Simulation summary

gaseous P(NEt2)2(OH) (name: bis(diethylamino)(hydroxy)phosphine) was studied in G0W0@ωB97X-D3(BJ)//ωB97X-D3(BJ) (remark: not checked against measurements), where its vertical ionization energy from occupied level 27 (counted from the HOMO, degenerate levels as one) equals 28.2 eV and its vertical ionization energy from occupied level 28 (counted from the HOMO, degenerate levels as one) equals 31.2 eV.